DFT results

Within r2SCAN+rVV10, Ra2AcAg5S6 in C2/m, #12 is found to have a volume of 24.6 Å³/atom.